{"formula": "rhombohedral RbAmO₂", "sg": "R-3m, rhombohedral", "xc": "r2SCAN meta-GGA", "site moments (Am) [μB]": 5.47, "site moments (O) [μB]": -0.06}
{"formula": "tetragonal Y₂Ti₂Ge₂C", "sg": "I4/mmm, tetragonal", "xc": "r2SCAN meta-GGA", "site moments (Y) [μB]": 0.10, "site moments (Ti) [μB]": 0.41, "site moments (Ge) [μB]": -0.06, "site moments (C) [μB]": -0.08}
{"formula": "Rb3NpPu2Se6", "sg": "C2/m", "xc": "r2SCAN+rVV10", "site moments (Np) [μB]": 3.73, "site moments (Pu) [μB]": 4.86}
{"formula": "hexagonal PuF₃", "sg": "P6₃/mmc, hexagonal", "xc": "r2SCAN meta-GGA", "site moments (Pu) [μB]": 4.47}
{"formula": "tetragonal ScTi₂Ta", "sg": "P4/mmm, tetragonal", "xc": "r2SCAN meta-GGA", "site moments (Sc) [μB]": 0.32, "site moments (Ta) [μB]": -0.12}
{"formula": "cubic GaV₄Te₄Se₄", "sg": "F-43m, cubic", "xc": "r2SCAN meta-GGA", "site moments (V) [μB]": 1.32, "site moments (Te) [μB]": -0.08, "site moments (Se) [μB]": -0.13}
{"formula": "NiRhCu", "sg": "P21/m", "xc": "r2SCAN meta-GGA", "site moments (Ni) [μB]": 0.85, "site moments (Rh) [μB]": 0.54, "site moments (Cu) [μB]": 0.04}
{"formula": "trigonal NiMnSbO₆", "sg": "P-31c, trigonal", "xc": "r2SCAN+U", "site moments (Ni) [μB]": 1.79, "site moments (Mn) [μB]": -2.55, "site moments (O) [μB]": 0.18}
{"formula": "Th2Fe17", "sg": "R-3m", "xc": "r2SCAN meta-GGA", "site moments (Th) [μB]": -0.46}
{"formula": "orthorhombic Zr₃Ti₂Cu₃", "sg": "Immm, orthorhombic", "xc": "r2SCAN meta-GGA", "site moments (Ti) [μB]": -0.46}
{"formula": "rhombohedral Na₃InU₃Se₈", "sg": "R-3m, rhombohedral", "xc": "r2SCAN+rVV10", "site moments (In) [μB]": 0.04, "site moments (U) [μB]": 2.40}
{"formula": "YbNb(BO3)2", "sg": "R-3", "xc": "r2SCAN meta-GGA", "site moments (Yb) [μB]": -0.41, "site moments (Nb) [μB]": 0.73}
{"formula": "monoclinic LiCa₂IrO₆", "sg": "P2₁/c, monoclinic", "xc": "r2SCAN meta-GGA", "site moments (Ir) [μB]": 0.76}
{"formula": "LiBaFeF6", "sg": "P312", "xc": "r2SCAN+U", "site moments (Fe) [μB]": 4.09, "site moments (F) [μB]": 0.09}
{"formula": "tetragonal CrRh₅Pt₂", "sg": "I4/mmm, tetragonal", "xc": "r2SCAN meta-GGA", "site moments (Cr) [μB]": 2.52, "site moments (Pt) [μB]": -0.21}
{"formula": "MoFe4Rh", "sg": "F-43m", "xc": "r2SCAN meta-GGA", "site moments (Mo) [μB]": -1.15, "site moments (Fe) [μB]": 2.58, "site moments (Rh) [μB]": 0.50}
{"formula": "monoclinic Cs₂Rb₃OsO₆", "sg": "C2/m, monoclinic", "xc": "r2SCAN meta-GGA", "site moments (Os) [μB]": 0.41}
{"formula": "monoclinic Na₃CrO₄", "sg": "P2₁, monoclinic", "xc": "r2SCAN+U", "site moments (Cr) [μB]": 0.78}
{"formula": "monoclinic Li₂Ag₃PuO₆", "sg": "C2/m, monoclinic", "xc": "r2SCAN+U", "site moments (Pu) [μB]": 1.33}
{"formula": "hexagonal RbCr₃F₉", "sg": "P6/mmm, hexagonal", "xc": "r2SCAN+U", "site moments (Cr) [μB]": 2.71}
{"formula": "AgZrTiS4", "sg": "Imm2", "xc": "r2SCAN meta-GGA", "site moments (Zr) [μB]": 0.07, "site moments (Ti) [μB]": 0.60}
{"formula": "trigonal SrLaIrO₆", "sg": "P-31c, trigonal", "xc": "r2SCAN meta-GGA", "site moments (Ir) [μB]": 0.77, "site moments (O) [μB]": 0.12}
{"formula": "rhombohedral NiPd₄Se₈", "sg": "R-3m, rhombohedral", "xc": "r2SCAN meta-GGA", "site moments (Ni) [μB]": 0.95}
{"formula": "monoclinic Bi₃AmS₆", "sg": "P2₁/m, monoclinic", "xc": "r2SCAN+rVV10", "site moments (Am) [μB]": 5.92}